We ran HSE06 on r2SCAN+rVV10 geometries on a freestanding (110)-oriented tetragonal ZrO2 (P42/nmc) thin film with a thickness of 6 cation layers (indexed on a 3.6 × 3.6 × 5.2 Å cell, with 1 × (3 O replaced by 2 N) on each face per 26 Å² cell) (remark: not checked against measurements; it may have no barrier to the lower form; only metastable; the k-mesh can miss a band edge) and found that its electron affinity from the bulk CBM, averaged over both surfaces is 3.33 eV.
We ran DD-PBE0 on HSE06 geometries on the tungsten-lanthanum pair (W(Hf)–La(Hf)) in baddeleyite-type HfO2 (charge -1, spin 1, about C1 symmetry, nucleus: Hf with 7 O at 1.98 to 2.35 Å, 3.46 Å from the atom with the most spin) (remark: hardly checked against measurements for such a metal; the isotropic part lacks core polarization) and found that its isotropic hyperfine coupling constant of ¹⁷⁷Hf is 5.18 MHz and its ¹⁷⁷Hf dipolar HFC A_dip (A∥ = A_iso + 2A_dip) is 0.44 MHz.
When the aqueous conversion of [Hg(C6H5N3)(H2O)5]²⁺ (distorted octahedral, singlet, ligand bound by 1 ring N, protonated at ring N) to [Hg(C6H5N3)(H2O)3]²⁺ (seesaw, singlet, ligand bound by 1 ring N, protonated at ring N) (balanced by liquid water; ligand, in any protonation state: benzotriazole) is calculated with ωB97M-V/SMD//B3LYP-D4 with no outer waters (remark: not checked against measurements), the standard Gibbs free energy change at 25 °C is -1.6 kJ/mol.
We ran HSE06 on B on C's site next to B on C's site in 3C-SiC [F-43m] (3C polytype, charge +1, spin 1/2, about Cs symmetry, nucleus: C with 4 Si at 1.84 to 1.91 Å, 3.14 Å from the atom with the most spin) (remark: probably depends on the cell's size) and found that its ¹³C hyperfine tensor eigenvalue with the smallest absolute value is 0.06 MHz, its ¹³C hyperfine tensor eigenvalue with the second-largest absolute value is -0.65 MHz, its ¹³C hyperfine principal value Azz (largest in magnitude) is 13.3 MHz and its core-polarization contribution to the ¹³C isotropic hyperfine coupling constant is -4.74 MHz.
When a surface Ta atom (bonded to 10 Ta, and to Al of the adsorbate; level with the adsorbate-free surface's top heavy atom; one of 2 alike) beside the adsorbed product of the step AlMe2* → AlMe* + Me* (earlier: AlMe3 monomer dissociates at its bond to Me) on bare Ta(110) (coverage 0.81 per nm²) is calculated with r2SCAN+rVV10 (remark: the product may have lower forms), the length of the shortest tantalum–tantalum bond is 2.75 Å, the longest Ta–Ta bond length is 3.41 Å and the Ta–Al bond length to the adsorbate is 2.68 Å.
We ran TASK on r2SCAN geometries on In2O3:Cl (Ia-3, [Cl] = 4.8×10²⁰ cm⁻³, 1.04% of O sites) (periodic array of neutral dopants, at the undoped r2SCAN lattice, no spin-orbit coupling) (remark: the same calculation in HSE06 missed its lab check) and found that its optical band gap widening of the undoped host with the same number of electrons in the rigid-band model is 0.768 eV, its optical mass for the same number of electrons added to the frozen bands of the undoped host is 0.345 m0 and its unscreened Drude plasma frequency of the pure host with equivalent rigid-band electron doping is 1.38 eV.
When the reaction O-AlMe(OiPr)* + H2O2 → O-Al(OMe)(OiPr)* + H2O (oxidant's insertion; following O-H* + AlMe2(OiPr) → O-AlMe(OiPr)* + CH4; the grafted Al is bonded to one O and one OH of the surface) on hydroxylated α-cristobalite SiO2(101) (single silanols, 4.9 OH/nm²) (1.63 nm² cell) is calculated with r2SCAN+rVV10 (remark: not checked against measurements), the activation energy from the adsorbed state is 1.17 eV, the ΔE‡ relative to separated reactants is 0.31 eV and the reverse barrier, transition-state energy minus that of an intermediate is 4.70 eV.
We ran RPBE//rev-vdW-DF2 on AlClF2 adsorbed on the ZrAl3(110) surface, D0₂₃ structure, Al-terminated (remark: the same calculation in rev-vdW-DF2 missed its lab check) and found that its energy of adsorption (negative = exothermic) is -1.68 eV and its E_form using solid Al and HCl, HF and H2 gases as references is -4.99 eV.
We ran HSE06 ΔSCF on r2SCAN+rVV10 geometries on a C atom (in C6H16NSi; bonded to H, N and 2 C; C-N 1.51 Å, C-C 1.52 to 1.53 Å) of reacted SiH3(NiPr2) (split into C6H16NSi (on Ga and O) and H (on Ga)) on bare (010) face of beta-Ga2O3 (coverage 0.73 per nm²) (remark: not checked against measurements; the surface is metastable, as it has a lower form; other products may be lower) and found that its core-level C 1s binding-energy shift (relative to C bonded to H, N and 2 C in gaseous SiH3(NiPr2)) is 0.01 eV.
We ran r2SCAN-D4//ωB97X-D3(BJ) on the reactant complex of the gas-phase protolysis Hf(N(CH3)2)4 + (CH3)3CNH2 → Hf((CH3)3CNH)(N(CH3)2)3 + HN(CH3)2 (singlet) (remark: not checked against measurements) and found that its H_rel (298 K, separated reactants as zero) is -50.7 kJ/mol.
We ran PBEsol on Co [P63/mmc] (under a constant hydrostatic pressure of 8 GPa, in shear on (0001) along [1-100], other stresses relaxed, stress and strain counted from the hydrostatic state) and found that its relative volume change at 1.4% shear strain is 0.0 %, its relative volume change at 3.5% shear strain is 0.0 %, its relative volume change at 7% shear strain is 0.2 %, its relative volume change at 8.8% shear strain is 0.3 %, its relative volume change at 9.6% shear strain is 0.4 % and its relative volume change at 10.5% shear strain is 0.5 %.
When a tungsten-on-indium substitution (W(In)) in cubic AsIn [F-43m] (charge +1, 2 unpaired electrons) is calculated with HSE06, the distance between W and its 4 nearest As neighbours is 2.47 Å and the force constant k of the W–As stretch (4 nearest As atoms) is 8.4 eV/Å².
We ran r²SCAN on Nb_Si at the 30° Shockley partial in cubic Si [Fd-3m] (Burgers vector 1/6⟨112⟩, line along ⟨110⟩, glide plane (111), core structure: glide set, with its core atoms paired along the line, one defect per 15.4 Å of line) and found that its nearest-neighbour distance of Nb in the bulk, charge state 0 is 2.51 Å, its net charge on the niobium atom from Löwdin population analysis, for the bulk defect with total charge 0 is 0.60 e, its Hirshfeld magnetic moment of Nb in the bulk in charge state 0 is 0.73 μB and its relaxation volume in the bulk, charge state 0 is 10.0 Å^3.
When the reaction Ru(EtCp)2* → Ru(cyclo[C(CHCH3)CHCHCHCH])(EtCp)* + H* on Ru(0001) precovered with 3.8 CO per nm² (1.59 nm² cell) is calculated with r2SCAN+rVV10//rev-vdW-DF2 (remark: the same calculation in rev-vdW-DF2 missed its lab check on clean surfaces' barriers), the activation energy (Ea) relative to the adsorbed reactant state is 0.35 eV and the ΔEa,app (covered − clean), with gas-phase reference states is -0.30 eV.
We ran RPBE on r2SCAN geometries on an extra Pt atom in amorphous Ta4N5 (relaxed from the largest voids, mean over sites) (remark: not checked against measurements; a learned potential made the glass; an estimate, as the glass settled further at some sites) and found that its E_sol (ref. bulk Pt) is 0.44 eV.
When the reaction RuCl2(CO)3* → RuCl2(CO)2* + CO* on Ru/Si-terminated CsCl-type RuSi(110) precovered with 5.1 Cl per nm² (0.97 nm² cell) is calculated with harmonic transition-state theory on r2SCAN+rVV10//rev-vdW-DF2 (remark: the same calculation in rev-vdW-DF2 missed its lab check on clean surfaces' barriers; the saddle has no imaginary mode on a rigid slab; the layer rearranges into a higher form than its reference, and a lower one may exist; may be too fast, as any rise to the separated fragments isn't counted), the log₁₀ of the reaction probability per gas-surface collision at 300 °C, without blocking by the layer is 0.0.
We ran PBEsol on tetragonal P42/nmc HfO2 with Ho substituting 18.8% of the cation sites and charge-compensating vacancies on 4.69% of the O sites (stress-free, one quasi-random Hf26Ho6O61 cell) (remark: not checked against measurements; the tetragonal cell is distorted, and is tetragonal only on average; nearer to cubic than to tetragonal) and found that its shortest pseudocubic lattice parameter is 5.102 Å, its intermediate pseudocubic lattice constant is 5.111 Å and its longest pseudocubic lattice parameter is 5.133 Å.
We ran r2SCAN-D4//ωB97X-D3(BJ) on the gas-phase silylation Ir(EtCp)(CO)2 + SiH4 → Ir(SiH3)(CO)2 + EtCpH (EtCpH: 1-ethylcyclopentadiene) (remark: not checked against measurements) and found that its enthalpy of the singlet transition state for step 2 of 2 relative to the separated reactants at 298 K is 106.4 kJ/mol.
When the etch step (*N)2(*NH)Hf(NH2) + HF(g) → (*N)2(*NH)HfF + NH3(g) (HF replacing NH2; Hf in place of the reacting Si atom; the site also has a dative bond to *NH) on β-Si3N4(0001) with 6.0 NH2 and 6.0 NH per nm² (1.50 nm² cell) is calculated with HSE06-D3(BJ)//r2SCAN+rVV10 with a ωB97M-V cluster correction (remark: not checked against measurements; a proton is already shared or passed in the adsorbed state), the adsorption energy of the pre-reaction complex (negative if exothermic) is -0.95 eV.
When an In atom (bonded to 6 O; 3.81 Å from the defect) at interstitial H (charge -1; as H on metal; nearest metals Zn at 1.7 Å, Zn at 2.0 Å, In at 2.0 Å, In at 2.8 Å and Zn at 3.3 Å) in amorphous InZnO_x (In/Zn = 1/2) is calculated with r²SCAN (remark: not checked against measurements; a learned potential made the glass; it may ionize in a larger cell; usually not the lowest form at this charge; without the cell's charged background, about 0.2 eV higher per unit of positive charge; with the core hole its sign may differ), the initial-state contribution to the In 1s binding energy shift from the average over In atoms in the defect-free film is -0.89 eV and the defect-induced initial-state shift in the In 1s binding energy of the same atom is -0.19 eV.
We ran r²SCAN on F interstitial in amorphous In-Ga-Zn-O (In:Ga:Zn = 5:1:6) (charge -1, as a fluoride ion, with F bonded to Zn at 1.95 Å, Zn at 1.97 Å) (remark: a learned potential made the glass) and found that its harmonic wavenumber of the highest localised defect vibration (host immobilised) is 423 cm-1 and its QTAIM charge of that F atom is -0.79 e.
When the aqueous cleavage of the Si-C bond of SiF3-CH2NH2 (a cluster model of a low-k film, as made or after a plasma) by acid hydrolysis with H3O⁺ (3 further explicit waters, etchant at 1 mol/L, associative path) is calculated with PBE0-D3(BJ)/SMD//B3LYP-D4 (remark: this method missed its lab check; the change with temperature is unreliable), the log10 k (Eyring, per bond, k in s⁻¹, 80 °C, 1 M etchant) is -5.8 and the log10 k (Eyring, per bond, k in s⁻¹, 160 °C, 1 M etchant) is -2.4.
We ran HSE06 on r2SCAN+rVV10 geometries on perovskite NaTaO3 ((110) film at -2% biaxial strain, space group Pnma) (remark: not checked against measurements) and found that its calculated energy gap is 4.36 eV.
We ran optB88-vdW//rev-vdW-DF2 on the dissociation of adsorbed SiH2I2 into adsorbed SiH2I and I on the Cl-covered, Si-terminated Mo3Si(110) surface (8.9 Cl nm⁻²) (1.35 nm² cell) (remark: the same calculation in rev-vdW-DF2 missed its lab check on clean surfaces' barriers; it may split as it lands; the layer rearranges into a higher form than its reference, and a lower one may exist) and found that its activation energy (Ea) relative to the adsorbed reactant state is 3.23 eV.